First-principles data

When Ni6SiS2 (No. 107) is calculated with MACE-MPA-0 (machine-learned potential), the lowest optical phonon at the zone centre (negative if imaginary) is 62.64 cm⁻¹.
When Mn3Co (No. 139) is calculated with MACE-MPA-0 (machine-learned potential), the lowest optical phonon at the zone centre (negative if imaginary) is 105.8 cm⁻¹.
When SrRu2O6 (No. 193) is calculated with DFT (r2SCAN), the lowest optical phonon at the zone centre (negative if imaginary) is 56.80 cm⁻¹.
We ran PET-OMat-S (machine-learned potential) on Nb8Co (No. 139) and found that its lowest optical phonon at the zone centre (negative if imaginary) is 103.8 cm⁻¹.
When SrCaGe (No. 129) is calculated with DFT (PBEsol), the lowest optical phonon at the zone centre (negative if imaginary) is 48.60 cm⁻¹.
We ran PET-OMat-S (machine-learned potential) on IrCu (No. 129) and found that its lowest optical phonon at the zone centre (negative if imaginary) is 111.8 cm⁻¹.
When Hf8C2N3 (C2/m) is calculated with DFT (PBEsol), the lowest optical phonon at the zone centre (negative if imaginary) is 85.71 cm⁻¹.
We ran PET-OMat-S (machine-learned potential) on Sc6NiZn5 (No. 65) and found that its lowest optical phonon at the zone centre (negative if imaginary) is 61.01 cm⁻¹.
When Ag2Cu3Al8 (No. 65) is calculated with DFT (PBEsol), the lowest optical phonon at the zone centre (negative if imaginary) is 50.32 cm⁻¹.
We ran SevenNet-0 (machine-learned potential) on ZrPtGe (No. 186) and found that its lowest optical phonon at the zone centre (negative if imaginary) is 61.05 cm⁻¹.
We ran SevenNet-0 (machine-learned potential) on Ba2LaO3 (No. 71) and found that its lowest optical phonon at the zone centre (negative if imaginary) is -129.3 cm⁻¹.
We ran DFT (PBEsol) on W2MoGe2Si4 (No. 107) and found that its lowest optical phonon at the zone centre (negative if imaginary) is 106.5 cm⁻¹.
When IrGa2O6 (No. 58) is calculated with MACE-MPA-0 (machine-learned potential), the lowest optical phonon at the zone centre (negative if imaginary) is 65.17 cm⁻¹.
When SrMg2Y (P4/mmm) is calculated with MACE-MPA-0 (machine-learned potential), the lowest optical phonon at the zone centre (negative if imaginary) is 76.26 cm⁻¹.
When Rh2Zn (No. 139) is calculated with DFT (PBEsol), the lowest optical phonon at the zone centre (negative if imaginary) is 152.4 cm⁻¹.
When Hg3ZnSe4 (No. 121) is calculated with Stillinger-Weber (force field), the lowest optical phonon at the zone centre (negative if imaginary) is 67.67 cm⁻¹.